Formula, Symmetry, Case, Theory, Remark, Enthalpy of formation [eV/atom], observed
SrHOBr, P63mc, -, MS-PBEl, doubtful: it includes the strain energy of another functional's geometry, -2.00, -
Sc2N, I41/amd, -, DFT-PBEsol, -, -1.37, -
Ca2MgCu4, I4/mcm, -, mBEEF, doubtful: it includes the strain energy of another functional's geometry, -0.09, -
Au3K2CsC6, C2/m, -, DFT-PBEsol, doubtful: it relaxed to a cell whose proportions differ from the given one's by over 8%, 0.26, -
Zn2CdMgSe3S, Cm, -, DFT-r2SCAN, doubtful: it includes the strain energy of another functional's geometry, -0.99, -
Fe4NbZr, F-43m, -, PET-OMat-S (machine-learned potential), -, -0.20, -
NiSrS3, P6_3/mmc, -, DFT-PBEsol, -, -0.92, -
Ga2Sr3As4, C2/c, -, DFT-PBEsol, -, -0.87, -
SnCoMg2, P6_3/mmc, -, DFT-HSE06, doubtful: it includes the strain energy of another functional's geometry, 0.05, -
Ti2HfC2, R-3m, -, r²SCAN+SOC, doubtful: it includes the strain energy of another functional's geometry, -0.89, -
ScGeSe3, Cmc2_1, "2D sheet, 1 ML", rVV10, -, -0.84, -
Ti2Ni3, Cmcm, -, PET-OMat-S (machine-learned potential), -, -0.43, -
Al4NPAs2, Pmm2, -, DFT-HSE06, doubtful: it includes the strain energy of another functional's geometry, -0.67, -
PbSnFe10, C2/m, -, MACE-MPA-0 (machine-learned potential), -, 0.17, -
Co2Mn3Te6, R-3, -, DFT (LDA), doubtful: it includes the strain energy of another functional's geometry, -0.01, -
ZnPtRu3, C2/c, -, r²SCAN+SOC, doubtful: it includes the strain energy of another functional's geometry, 0.02, -
NiAs-type titanium(II) sulfide, -, -, AM05, doubtful: it includes the strain energy of another functional's geometry, -1.55, formation enthalpy = -63.4 kcal/mol (298 K)
SnGa4Mg2GeN8, Amm2, -, PBEsol+D3, doubtful: it includes the strain energy of another functional's geometry, -0.53, -
Ti3Zr2Hf2N7, R3m, -, DFT (LDA), doubtful: it includes the strain energy of another functional's geometry, -2.37, -
Ni4Pd3Co, I4/mmm, -, DFT-HSE06, doubtful: it includes the strain energy of another functional's geometry, -0.17, -
CuMn2S4, Fd-3m, -, PET-OMat-S (machine-learned potential), -, -0.59, -
Cu2Pd5Hf, I4/mmm, -, DFT-PBEsol, -, -0.51, -
Pt4Ru4Mo4WTa3, Immm, -, SevenNet-0 (machine-learned potential), -, -0.41, -
PbGe3O8, P2, -, TM, doubtful: the cell isn't fully relaxed, -1.52, -
Ti4Sc4Si3Ge, I4mm, -, PET-OMAD-S (machine-learned potential), -, -0.75, -
InGaAl8As4Sb6, Pm, -, DFT-r2SCAN, -, -0.34, -
Mn8Ta3Hf, P3m1, -, MACE-MPA-0 (machine-learned potential), -, -0.29, -
SnV2O6, Cm, -, DFT-HSE06, -, -2.20, -
Pb3Ca2As3O12Cl, P6_3/m, -, DFT-r2SCAN, -, -1.92, -
Pt2SnSb3, Pm, -, DFT-PBEsol, -, -0.48, -
Sc2Mn2FeCo3C2, Fmmm, -, DFT-PBEsol, -, -0.28, -
PtRhTiMg, P-42m, -, PET-OMAD-S (machine-learned potential), -, -0.77, -